Computed values

3C-carborundum in F-43m, cubic, $\mathrm{Gd_{Si}}$, charge -1, no free-carrier scattering, 1e20 defects/cm³ | PBEsol (partly with r2SCAN force constants) + T-matrix and Boltzmann transport (remark: the same calculation in r2SCAN missed its lab check on dopants that give free carriers; the defect's scattering is probably a little low; from a small supercell, whose images affect the defect strongly) | k$_L$ (T = 300 K, boundary scattering length 20 nm): 29.7 W/(m K) | k$_L$ (T = 300 K, boundary scattering length 100 nm): 64.1 W/(m K) | k$_L$ (T = 300 K, boundary scattering length 1000 nm): 96.1 W/(m K)